At the rev-vdW-DF2 level, substitutional Pd on one Si site 4.6 Å below the Si-terminated NiSi2(111) surface shows a perpendicular height of palladium measured from the outermost atoms of the clean surface of -4.62 Å, a Pd offset from the lattice site of 0.00 Å, a distance from the palladium atom to its nearest nickel neighbor of 2.51 Å, a distance from the palladium atom to its nearest silicon neighbor of 2.59 Å, a Bader charge on Pd of -0.49 e and a maximum displacement of the host atoms of 0.23 Å.